Relaxed structures from a DFT study of interstitial C near the interface of nitrided SiO2 on the polar faces of 4H-SiC

They can include metastable forms and reference structures, such as a clean host or a free molecule. Learned potentials proposed many of the starting structures, and made any amorphous part.

A periodic cell (C84H3N13O62Si122, charge +3, net moment 1 μB), relaxed in r2SCAN:
284
Lattice="11.0972 0 0 -0.4268 11.089 0 -0.4669 -0.38 26.8402" pbc="T T T"
C 7.955 0.725 0.52
C 3.238 7.277 0.638
C 0.201 7.947 0.638
C 1.99 2.081 0.7
C 6.293 6.535 0.729
C 10.094 2.963 0.771
C 1.179 5.07 0.842
N 4.971 1.401 0.904
N 7.055 3.633 0.948
N 8.352 8.812 0.875
N 5.373 9.598 0.851
N 2.423 10.283 0.929
N 10.513 10.995 0.882
N 4.152 4.3 0.96
N 9.21 5.854 0.99
Si 7.077 10.045 1.223
Si 1.542 0.36 1.335
Si 9.688 1.165 1.276
Si 6.648 1.924 1.316
Si 3.718 2.605 1.336
Si 5.003 7.906 1.271
Si 1.97 8.614 1.321
Si 10.017 9.329 1.271
Si 4.112 10.796 1.34
Si 0.725 3.347 1.398
Si 8.738 4.156 1.397
Si 5.799 4.791 1.414
Si 2.903 5.51 1.412
Si -0.192 6.255 1.441
Si 8.021 7.109 1.389
C 1.544 0.402 3.231
C 9.647 1.156 3.186
C 6.674 1.879 3.215
C 3.679 2.615 3.24
C 4.953 7.797 3.178
C 1.968 8.517 3.204
C 10.097 9.255 3.186
C 7.092 10.05 3.164
C 4.11 10.759 3.234
C 0.709 3.36 3.269
C 8.793 4.114 3.268
C 5.818 4.854 3.28
C 2.847 5.587 3.278
C -0.151 6.312 3.291
C 7.939 7.081 3.261
Si 0.259 1.634 3.845
Si 6.667 8.325 3.844
Si 3.683 9.039 3.85
Si 0.687 9.767 3.842
Si 8.798 10.513 3.814
Si 6.243 0.169 3.856
Si 3.255 0.897 3.862
Si 8.366 2.382 3.854
Si 5.396 3.114 3.869
Si 2.418 3.851 3.887
Si 10.505 4.586 3.888
Si 7.519 5.349 3.898
Si 4.548 6.083 3.887
Si 1.557 6.806 3.885
Si 9.655 7.554 3.876
C 0.252 1.642 5.739
C 8.365 2.382 5.747
C 0.689 9.758 5.748
C 8.795 10.499 5.726
C 6.239 0.161 5.774
C 3.254 0.9 5.766
C 5.407 3.121 5.757
C 2.415 3.863 5.774
C 10.504 4.604 5.766
C 7.519 5.348 5.782
C 4.546 6.089 5.782
C 1.553 6.818 5.789
C 9.648 7.55 5.761
C 6.656 8.303 5.758
C 3.676 9.028 5.767
Si 1.531 0.409 6.317
Si 9.633 1.144 6.335
Si 0.689 3.379 6.349
Si 6.669 1.888 6.395
Si 3.712 2.635 6.363
Si 8.793 4.11 6.378
Si 5.82 4.847 6.404
Si 2.846 5.588 6.402
Si -0.167 6.328 6.389
Si 7.941 7.066 6.399
Si 4.962 7.803 6.412
Si 1.972 8.538 6.389
Si 10.07 9.262 6.361
Si 7.089 10.016 6.391
Si 4.104 10.756 6.381
C 1.502 0.433 8.235
C 9.617 1.143 8.206
C 3.732 2.639 8.237
C 0.683 3.394 8.221
C 6.663 1.881 8.296
C 8.793 4.11 8.258
C 5.821 4.842 8.301
C 2.849 5.594 8.293
C -0.164 6.339 8.275
C 7.948 7.059 8.3
C 4.96 7.8 8.317
C 1.969 8.549 8.343
C 10.072 9.25 8.251
C 7.083 10.01 8.298
C 4.091 10.754 8.333
Si 2.016 2.205 8.741
Si 10.841 -0.108 8.793
Si 10.059 2.862 8.828
Si 2.358 10.297 8.763
Si 7.937 0.648 8.918
Si 4.966 1.396 8.945
Si 7.102 3.609 8.927
Si 4.125 4.353 8.941
Si 1.132 5.13 8.875
Si 9.239 5.821 8.921
Si 6.248 6.559 8.945
Si 8.372 8.777 8.931
Si 3.268 7.302 8.973
Si 0.252 8.041 8.95
Si 5.386 9.505 8.966
C 2.051 2.195 10.575
C 10.851 -0.118 10.664
C 10.077 2.84 10.685
C 1.151 5.122 10.746
Si 1.418 0.54 10.81
C 7.962 0.635 10.822
C 7.126 3.592 10.825
C 9.265 5.803 10.826
C 6.266 6.543 10.845
C 8.41 8.773 10.837
C 4.969 1.349 10.857
C 4.138 4.319 10.864
C 3.272 7.282 10.888
C 0.288 8.031 10.871
C 5.393 9.484 10.878
Si 0.709 3.362 11.13
Si 9.679 1.153 11.406
Si 8.857 4.062 11.428
Si 7.986 7.038 11.449
C 2.348 10.302 11.414
Si 6.697 1.872 11.463
Si 3.696 2.587 11.481
Si 5.863 4.814 11.489
Si 2.836 5.522 11.512
Si -0.131 6.269 11.502
Si 4.991 7.739 11.53
Si 10.119 9.274 11.479
Si 7.13 9.999 11.481
Si 1.967 8.4 11.626
Si 4.224 10.738 11.615
C 1.989 0.001 12.363
C 0.793 3.246 12.854
C 9.783 1.121 13.301
C 6.725 1.851 13.333
C 8.932 4.016 13.339
C 8.026 7.027 13.311
C 3.712 2.536 13.415
C 5.928 4.798 13.394
C 2.851 5.445 13.444
C 5.003 7.684 13.445
C 10.179 9.283 13.41
C 7.168 9.978 13.37
C -0.099 6.203 13.453
C 2.008 8.379 13.48
C 4.236 10.663 13.486
C 1.739 0.283 13.738
Si 0.401 1.785 13.914
Si 8.462 2.327 13.927
Si 2.245 3.679 13.908
Si -0.343 4.322 13.888
Si 7.689 5.292 13.934
Si 6.355 0.133 14.035
Si 5.473 3.1 14.027
Si 9.703 7.533 13.988
Si 6.74 8.229 14.004
Si 3.737 8.913 14.029
Si 8.867 10.52 13.967
Si 4.582 5.918 14.078
Si 3.492 0.839 14.197
Si 1.593 6.632 14.16
Si 0.762 9.573 14.233
C 0.752 3.25 15.187
O 7.968 5.397 15.543
H 6.746 8.232 15.483
O 8.506 2.174 15.561
O 3.511 8.864 15.64
O 8.666 10.728 15.599
O 4.575 5.653 15.708
N 9.532 7.711 15.694
N 6.431 0.412 15.761
O 3.779 0.965 15.79
N 5.469 3.104 15.779
N 1.654 6.685 15.923
N 0.766 9.308 15.94
Si 8.059 0.752 16.247
H 0.722 3.228 16.274
Si 5.219 1.484 16.401
Si 2.177 8.309 16.395
Si 9.007 6.244 16.456
O 10.373 5.356 16.706
Si 5.045 4.487 16.767
Si -0.625 8.679 16.791
Si 0.617 6.149 17.241
O 6.137 5.169 17.749
O 8.05 0.888 17.817
O 3.924 3.898 17.816
O 8.259 6.714 17.772
O 0.029 7.575 17.788
O 2.647 8.254 17.904
O 9.742 9.605 17.886
O 5.08 1.574 18.007
Si 6.899 6.345 18.557
O 1.169 5.561 18.66
O 6.003 7.689 18.675
O 0.335 0.57 18.801
Si 4.044 2.589 18.788
O 2.6 1.89 18.933
Si 7.677 0.395 19.315
O 6.083 10.347 19.312
Si 10.037 10.428 19.251
Si 2.522 8.774 19.421
O 2.106 10.331 19.35
Si 1.777 0.663 19.548
Si 5.593 8.843 19.742
O 9.053 -0.234 19.847
O 7.445 5.825 19.974
O 4.009 8.758 20.038
Si 0.702 6.319 20.065
O 7.432 1.74 20.169
O 10.161 6.209 20.154
O 1.481 7.763 20.154
O 4.607 2.889 20.258
O -0.347 9.753 20.576
Si 8.816 5.53 20.786
O 8.934 3.907 20.903
O 1.467 0.807 21.147
O 6.313 8.45 21.128
Si 7.933 2.718 21.374
O 1.205 5.568 21.416
Si 5.126 2.644 21.765
Si 0.231 10.645 21.825
O 6.558 3.38 21.947
O 5.389 1.081 22.132
O 8.586 6.167 22.249
O 7.582 10.463 22.19
O 8.681 1.855 22.529
Si 6.609 9.223 22.497
O 10.547 0.042 22.759
O 3.995 3.15 22.792
O 1.267 9.879 22.814
Si 8.999 0.342 23.007
Si 1.303 5.763 23.004
O 5.27 9.798 23.196
O 2.354 6.923 23.425
Si 5.258 0.229 23.498
Si 7.726 6.651 23.5
O 7.317 8.197 23.487
O 1.828 4.386 23.635
O 6.399 5.731 23.674
O -0.087 6.153 23.729
O 3.71 0.218 23.898
Si 3.194 3.669 24.076
Si 2.019 10.362 24.166
O 8.666 0.036 24.587
O 6.141 0.848 24.736
O 4.571 7.33 24.739
O 4.203 4.694 24.832
Si 5.294 5.876 24.822
O 8.635 6.584 24.828
Si 2.979 7.548 24.756
O 2.532 9.059 24.969
O 1.479 0.137 25.128
O 2.66 2.53 25.098
Si 10.116 6.062 25.059
O -0.069 2.186 25.188
O 8.235 2.397 25.332
Si 7.592 0.879 25.469
O 9.962 4.495 25.456
Si 1.403 1.665 25.657
Si 9.708 2.928 25.783
O 2.503 6.699 26.114
O -0.274 7.188 26.099
O 6.134 5.91 26.21
H 0.765 4.688 26.591

A periodic cell (C84H3N13O62Si122, charge +3, net moment 1 μB), relaxed in r2SCAN:
284
Lattice="11.0972 0 0 -0.4268 11.089 0 -0.4669 -0.38 26.8402" pbc="T T T"
C 7.975 0.706 0.527
C 3.263 7.258 0.646
C 0.216 7.925 0.644
C 2.015 2.057 0.705
C 6.316 6.505 0.727
C 10.12 2.943 0.776
C 1.208 5.042 0.844
N 5.39 9.571 0.848
N 4.996 1.377 0.919
N 8.372 8.786 0.872
N 2.443 10.255 0.934
N 10.535 10.97 0.887
N 7.083 3.607 0.965
N 4.18 4.274 0.967
N 9.235 5.823 0.994
Si 7.092 10.02 1.21
Si 1.567 0.335 1.335
Si 9.714 1.147 1.27
Si 6.673 1.901 1.332
Si 3.743 2.58 1.346
Si 5.021 7.873 1.262
Si 1.991 8.579 1.318
Si 10.039 9.3 1.26
Si 4.132 10.768 1.344
Si 0.752 3.321 1.408
Si 8.766 4.128 1.409
Si 5.825 4.765 1.422
Si 2.931 5.488 1.414
Si -0.164 6.225 1.431
Si 8.038 7.077 1.373
C 1.57 0.378 3.237
C 9.678 1.144 3.183
C 6.702 1.856 3.233
C 4.977 7.769 3.178
C 1.992 8.489 3.209
C 10.116 9.231 3.195
C 7.106 10.026 3.151
C 4.131 10.732 3.239
C 3.704 2.587 3.253
C 0.738 3.329 3.284
C 8.824 4.085 3.287
C 5.842 4.822 3.292
C 2.873 5.557 3.284
C -0.119 6.273 3.286
C 7.955 7.047 3.251
Si 9.675 7.499 3.83
Si 6.688 8.299 3.831
Si 0.728 9.745 3.833
Si 8.803 10.513 3.766
Si 6.261 0.146 3.858
Si 3.279 0.87 3.88
Si 0.291 1.605 3.866
Si 8.398 2.354 3.875
Si 5.416 3.084 3.888
Si 2.446 3.821 3.904
Si 10.54 4.552 3.908
Si 7.542 5.314 3.901
Si 4.573 6.056 3.891
Si 1.585 6.776 3.887
Si 3.707 9.012 3.854
C 9.663 7.48 5.723
C 8.782 10.516 5.675
C 6.256 0.141 5.768
C 3.276 0.868 5.783
C 0.294 1.606 5.77
C 8.411 2.348 5.782
C 5.427 3.085 5.783
C 2.445 3.83 5.794
C 10.547 4.57 5.8
C 7.544 5.309 5.788
C 4.575 6.06 5.786
C 1.584 6.787 5.789
C 6.684 8.279 5.753
C 3.699 9.003 5.769
C 0.707 9.729 5.762
Si 10.043 9.241 6.064
Si 1.571 0.38 6.386
Si 9.692 1.117 6.38
Si 6.704 1.859 6.412
Si 3.726 2.597 6.405
Si 0.736 3.336 6.402
Si 8.831 4.083 6.401
Si 5.842 4.812 6.412
Si 2.876 5.556 6.411
Si -0.12 6.298 6.398
Si 7.949 7.024 6.384
Si 4.984 7.777 6.408
Si 2.004 8.498 6.412
Si 7.09 10.002 6.373
Si 4.127 10.731 6.407
C 9.65 9.137 7.897
C 1.633 0.399 8.282
C 9.707 1.091 8.283
C 6.721 1.861 8.309
C 3.755 2.61 8.289
C 0.742 3.336 8.291
C 8.834 4.096 8.28
C 5.848 4.806 8.306
C 2.886 5.559 8.298
C -0.122 6.325 8.296
C 7.955 6.995 8.295
C 5.011 7.774 8.308
C 2.073 8.508 8.326
C 7.072 10.019 8.287
C 4.135 10.739 8.311
C -0.49 9.39 8.685
Si 2.076 2.12 8.907
Si 10.095 2.859 8.882
Si 7.138 3.591 8.949
Si 1.179 5.077 8.905
Si 7.989 0.636 8.962
Si 5.012 1.372 8.955
Si 4.154 4.324 8.963
Si 9.278 5.801 8.96
Si 6.249 6.51 8.959
Si 3.339 7.258 8.975
Si 8.147 8.697 8.98
Si 5.379 9.503 8.963
Si 2.457 10.248 8.987
Si -0.003 0.142 9.086
Si 0.524 7.869 9.109
C 10.095 2.843 10.731
C 5.004 1.37 10.848
C 2.061 2.076 10.768
C 7.149 3.601 10.842
C 1.176 5.108 10.768
C 6.286 6.545 10.849
C 8.423 8.782 10.821
C -0.088 -0.053 10.924
C 8.001 0.638 10.851
C 4.159 4.332 10.868
C 9.286 5.805 10.855
C 3.299 7.271 10.879
C 0.318 7.992 10.946
C 5.421 9.488 10.859
C 2.432 10.235 10.892
Si 0.741 3.338 11.187
Si 9.701 1.174 11.502
Si 6.706 1.882 11.473
Si 3.722 2.609 11.496
Si 8.87 4.068 11.472
Si 5.875 4.821 11.508
Si 2.86 5.539 11.523
Si 7.998 7.039 11.469
Si 5.002 7.753 11.528
Si 10.134 9.287 11.51
Si 7.121 10.014 11.49
Si 4.155 10.737 11.499
Si 1.628 0.416 11.575
Si -0.111 6.247 11.559
Si 2.03 8.502 11.552
C 0.744 3.329 12.909
C 6.696 1.89 13.334
C 8.011 7.066 13.319
C 9.734 1.182 13.379
C 3.703 2.616 13.396
C 8.913 4.054 13.384
C 5.917 4.836 13.412
C 2.838 5.506 13.449
C 4.984 7.728 13.439
C 1.99 8.49 13.412
C 10.123 9.317 13.402
C 7.123 10.012 13.363
C 4.153 10.718 13.38
C 1.611 0.423 13.533
C -0.115 6.247 13.485
Si 0.37 1.846 13.947
Si 2.225 3.74 13.927
Si 6.269 0.17 13.988
Si 8.41 2.369 13.976
Si 5.435 3.135 14.031
Si -0.364 4.382 13.956
Si 7.671 5.337 13.957
Si 9.686 7.588 13.997
Si 6.712 8.268 14.007
Si 3.704 8.992 13.977
Si 8.812 10.56 13.985
Si 3.354 0.897 14.054
Si 4.564 5.966 14.091
Si 1.584 6.736 14.13
Si 0.733 9.746 14.115
C 0.751 3.301 15.234
H 6.724 8.264 15.486
O 8.399 2.198 15.606
O 7.961 5.467 15.561
O 3.503 8.956 15.592
O 8.563 10.743 15.609
N 6.316 0.417 15.72
O 3.657 0.977 15.667
O 4.562 5.683 15.719
N 9.505 7.792 15.694
N 5.392 3.112 15.779
N 0.746 9.43 15.846
N 1.654 6.804 15.889
Si 7.936 0.758 16.244
Si 5.075 1.475 16.34
H 0.74 3.274 16.322
Si 2.151 8.447 16.342
Si 8.997 6.329 16.468
O 10.376 5.454 16.691
Si -0.619 8.787 16.738
Si 5.024 4.505 16.773
Si 0.624 6.258 17.205
O 6.143 5.182 17.734
O 0.039 7.687 17.742
O 7.924 0.869 17.815
O 3.918 3.937 17.849
O 8.241 6.776 17.787
O 9.758 9.702 17.85
O 4.924 1.532 17.948
O 2.606 8.425 17.861
O 1.173 5.651 18.618
Si 6.887 6.357 18.561
O 5.969 7.683 18.71
O 0.299 0.649 18.847
Si 4.005 2.604 18.79
O 2.531 1.993 19.005
Si 10.02 10.478 19.246
Si 7.63 0.387 19.327
Si 2.483 8.856 19.404
O 6.038 10.343 19.363
O 2.091 10.423 19.406
Si 1.735 0.741 19.602
O 9.018 -0.234 19.83
Si 5.548 8.836 19.772
O 7.447 5.813 19.965
Si 0.698 6.369 20.039
O 3.961 8.77 20.035
O 10.159 6.215 20.133
O 1.444 7.827 20.119
O 7.42 1.742 20.176
O 4.65 2.847 20.239
O -0.366 9.792 20.569
Si 8.821 5.527 20.774
O 8.941 3.903 20.905
O 1.418 0.854 21.203
O 6.246 8.432 21.168
Si 7.938 2.716 21.376
O 1.219 5.621 21.386
Si 5.144 2.622 21.757
Si 0.213 10.652 21.84
O 6.566 3.375 21.958
O 5.417 1.065 22.148
O 8.596 6.167 22.238
O 7.57 10.445 22.182
O 8.686 1.841 22.524
Si 6.598 9.211 22.52
O 10.53 0.003 22.796
O 3.997 3.122 22.771
O 1.267 9.878 22.807
Si 8.982 0.323 23.006
Si 1.316 5.767 22.979
O 5.288 9.798 23.262
O 2.375 6.91 23.428
Si 5.263 0.232 23.522
Si 7.738 6.638 23.494
O 7.334 8.187 23.493
O 1.834 4.372 23.581
O 6.408 5.722 23.667
O -0.072 6.144 23.719
O 3.709 0.218 23.895
Si 3.193 3.656 24.045
Si 2.026 10.349 24.159
O 8.635 0.021 24.585
O 6.127 0.872 24.767
O 4.2 4.683 24.802
Si 5.301 5.855 24.815
O 8.647 6.553 24.823
O 4.588 7.316 24.755
Si 2.995 7.534 24.762
O 2.548 9.048 24.959
O 1.494 0.119 25.136
O 2.656 2.532 25.086
Si 10.135 6.047 25.051
O -0.058 2.161 25.195
O 8.25 2.39 25.344
Si 7.589 0.88 25.478
O 9.993 4.479 25.456
Si 1.419 1.649 25.655
Si 9.727 2.916 25.786
O 2.513 6.686 26.116
O -0.261 7.162 26.099
O 6.139 5.854 26.207
H 0.793 4.653 26.594

A periodic cell (C84H3N13O62Si122, charge +3, net moment 1 μB), relaxed in r2SCAN:
284
Lattice="11.0972 0 0 -0.4268 11.089 0 -0.4669 -0.38 26.8402" pbc="T T T"
C 7.972 0.688 0.529
C 3.256 7.242 0.645
C 0.214 7.906 0.65
C 2.008 2.041 0.707
C 6.31 6.494 0.736
C 10.112 2.924 0.783
N 4.99 1.36 0.913
C 1.195 5.028 0.85
N 8.37 8.768 0.881
N 5.391 9.555 0.856
N 2.439 10.24 0.933
N 10.53 10.953 0.89
N 7.075 3.592 0.96
N 4.172 4.257 0.964
N 9.227 5.808 0.998
Si 7.095 10.002 1.23
Si 1.56 0.318 1.345
Si 9.708 1.125 1.288
Si 6.666 1.885 1.332
Si 3.737 2.563 1.348
Si 5.02 7.862 1.277
Si 1.985 8.57 1.33
Si 10.034 9.286 1.282
Si 4.129 10.753 1.348
Si 0.744 3.304 1.414
Si 8.756 4.113 1.415
Si 5.818 4.748 1.425
Si 2.922 5.469 1.415
Si 8.038 7.065 1.397
Si -0.177 6.212 1.452
C 1.565 0.357 3.239
C 9.67 1.112 3.199
C 6.695 1.837 3.229
C 3.697 2.569 3.25
C 4.972 7.75 3.18
C 1.985 8.47 3.209
C 10.117 9.211 3.196
C 7.115 10.007 3.167
C 4.13 10.715 3.238
C 0.729 3.311 3.284
C 8.814 4.067 3.286
C 5.837 4.806 3.292
C 2.865 5.538 3.282
C -0.136 6.262 3.302
C 7.958 7.034 3.27
Si 6.686 8.282 3.846
Si 8.82 10.47 3.825
Si 6.265 0.124 3.861
Si 3.273 0.851 3.878
Si 0.283 1.584 3.87
Si 8.389 2.333 3.872
Si 5.409 3.066 3.886
Si 2.436 3.802 3.901
Si 10.529 4.534 3.908
Si 7.538 5.302 3.909
Si 4.565 6.037 3.892
Si 1.575 6.756 3.889
Si 9.675 7.51 3.888
Si 3.701 8.995 3.853
Si 0.707 9.724 3.857
C 8.82 10.455 5.737
C 6.265 0.116 5.766
C 3.276 0.849 5.777
C 0.284 1.581 5.767
C 8.393 2.329 5.77
C 5.415 3.069 5.782
C 2.431 3.807 5.789
C 10.531 4.542 5.792
C 7.539 5.298 5.793
C 4.563 6.04 5.784
C 1.571 6.761 5.78
C 9.67 7.506 5.776
C 6.678 8.26 5.758
C 3.697 8.981 5.758
C 0.713 9.708 5.756
Si 1.568 0.346 6.372
Si 9.669 1.09 6.367
Si 6.691 1.837 6.402
Si 3.713 2.575 6.396
Si 0.719 3.31 6.391
Si 8.816 4.059 6.393
Si 5.834 4.798 6.408
Si 2.86 5.535 6.4
Si -0.143 6.273 6.391
Si 7.96 7.022 6.398
Si 4.979 7.76 6.401
Si 1.994 8.48 6.39
Si 10.098 9.226 6.377
Si 7.112 9.976 6.388
Si 4.134 10.708 6.386
C 1.569 0.336 8.271
C 9.665 1.087 8.255
C 6.689 1.839 8.305
C 3.717 2.577 8.287
C 0.718 3.311 8.284
C 8.811 4.063 8.275
C 5.829 4.796 8.305
C 2.86 5.531 8.288
C -0.148 6.278 8.277
C 7.961 7.018 8.297
C 4.978 7.757 8.3
C 1.993 8.474 8.291
C 10.097 9.225 8.276
C 7.111 9.974 8.293
C 4.137 10.707 8.289
Si 7.968 0.608 8.925
Si 4.982 1.344 8.93
Si 2.018 2.066 8.86
Si 10.078 2.817 8.858
Si 7.113 3.571 8.926
Si 4.128 4.3 8.939
Si 1.147 5.065 8.884
Si 9.248 5.781 8.915
Si 6.253 6.521 8.929
Si 3.278 7.246 8.932
Si 0.277 7.993 8.914
Si 8.387 8.743 8.915
Si 5.407 9.473 8.936
Si 2.441 10.189 8.883
Si 10.512 10.95 8.864
C 10.073 2.818 10.723
C -0.168 -0.143 10.779
C 7.979 0.619 10.842
C 4.977 1.347 10.847
C 2.024 2.034 10.757
C 7.12 3.579 10.831
C 1.147 5.068 10.762
C 9.252 5.784 10.825
C 6.251 6.523 10.831
C 3.272 7.234 10.846
C 0.267 7.994 10.832
C 8.384 8.752 10.817
C 2.449 10.163 10.8
C 4.125 4.294 10.864
C 5.398 9.472 10.857
Si 1.568 0.295 11.192
Si 0.706 3.302 11.182
Si 9.699 1.135 11.434
Si 6.689 1.861 11.448
Si 8.842 4.053 11.432
Si 7.962 7.023 11.424
Si 1.979 8.441 11.442
Si 10.082 9.231 11.429
Si 3.694 2.572 11.479
Si 5.846 4.804 11.474
Si 2.831 5.513 11.483
Si -0.142 6.26 11.463
Si 4.972 7.733 11.487
Si 7.106 9.984 11.457
Si 4.132 10.717 11.468
C 0.721 3.337 12.926
C 1.473 -0.007 13.1
C 6.671 1.882 13.328
C 7.96 7.046 13.293
C 1.984 8.416 13.34
C 9.728 1.174 13.359
C 3.681 2.64 13.428
C 8.88 4.057 13.362
C 5.887 4.837 13.392
C 2.819 5.496 13.428
C -0.148 6.28 13.425
C 4.952 7.722 13.415
C 10.056 9.271 13.351
C 7.104 10.005 13.354
C 4.106 10.723 13.398
Si 8.382 2.364 13.944
Si 2.191 3.779 13.939
Si 10.674 4.476 13.904
Si 7.633 5.331 13.939
Si 6.278 0.159 13.991
C 1.624 0.848 14.034
Si 5.456 3.154 14.038
Si 9.614 7.55 13.966
Si 6.678 8.257 13.984
Si 3.676 8.966 13.952
Si 8.795 10.546 13.964
Si 0.161 2.068 14.116
Si 4.543 5.964 14.071
Si 1.559 6.682 14.105
Si 0.637 9.426 14.069
Si 3.532 0.983 14.198
C 0.646 3.508 15.274
O 7.922 5.461 15.548
H 6.689 8.245 15.464
O 8.45 2.183 15.579
O 3.457 8.921 15.563
O 8.613 10.723 15.598
N 6.378 0.418 15.729
O 4.538 5.676 15.702
N 9.47 7.78 15.669
O 3.78 1.004 15.79
N 5.466 3.138 15.789
N 0.717 9.373 15.789
N 1.613 6.761 15.87
Si 8.002 0.746 16.238
Si 2.131 8.387 16.332
Si 5.219 1.518 16.412
H 0.599 3.526 16.359
Si 8.942 6.333 16.461
O 10.311 5.463 16.725
Si 10.436 8.774 16.72
Si 5.03 4.525 16.771
Si 0.579 6.244 17.207
O 6.127 5.212 17.739
O 0.026 7.694 17.72
O 7.975 0.88 17.806
O 3.923 3.931 17.83
O 8.199 6.823 17.77
O 2.598 8.381 17.843
O 9.77 9.724 17.83
O 5.061 1.596 18.013
O 1.142 5.646 18.613
Si 6.864 6.389 18.569
O 5.937 7.705 18.704
O 0.298 0.673 18.832
Si 4.04 2.623 18.805
O 2.582 1.955 18.953
Si 10.028 10.494 19.237
Si 7.64 0.4 19.319
O 2.063 10.402 19.33
O 6.039 10.364 19.336
Si 2.472 8.844 19.383
Si 1.749 0.735 19.569
O 9.021 -0.238 19.819
Si 5.537 8.866 19.766
O 7.439 5.84 19.961
Si 0.683 6.363 20.047
O 3.947 8.801 20.02
O 10.144 6.23 20.127
O 1.438 7.818 20.104
O 7.425 1.755 20.161
O 4.622 2.895 20.27
O -0.352 9.807 20.552
Si 8.809 5.537 20.775
O 8.933 3.913 20.881
O 1.456 0.849 21.171
O 6.242 8.458 21.152
Si 7.938 2.724 21.37
O 1.202 5.619 21.391
Si 5.143 2.638 21.778
Si 0.228 10.666 21.827
O 6.569 3.387 21.952
O 5.421 1.078 22.144
O 8.585 6.159 22.241
O 7.585 10.447 22.171
O 8.686 1.847 22.512
Si 6.605 9.22 22.514
O 10.539 0.033 22.766
O 4.006 3.127 22.801
O 1.272 9.886 22.793
Si 8.988 0.332 23.002
Si 1.306 5.763 22.991
O 5.291 9.807 23.245
O 2.362 6.91 23.429
Si 5.266 0.238 23.52
Si 7.731 6.635 23.503
O 7.331 8.184 23.477
O 1.834 4.368 23.578
O 6.401 5.721 23.674
O -0.084 6.131 23.726
O 3.71 0.223 23.881
Si 3.188 3.659 24.069
Si 2.028 10.354 24.153
O 8.64 0.018 24.574
O 4.582 7.317 24.742
O 6.133 0.865 24.763
O 4.191 4.69 24.821
Si 5.297 5.859 24.827
O 8.644 6.557 24.825
Si 2.989 7.534 24.762
O 2.548 9.05 24.946
O 1.489 0.12 25.122
O 2.647 2.529 25.095
Si 10.126 6.036 25.065
O -0.063 2.157 25.196
O 8.248 2.375 25.342
Si 7.593 0.864 25.486
O 9.975 4.468 25.458
Si 1.41 1.642 25.666
Si 9.72 2.903 25.799
O 2.511 6.686 26.114
O -0.266 7.151 26.106
O 6.138 5.869 26.212
H 0.774 4.643 26.6
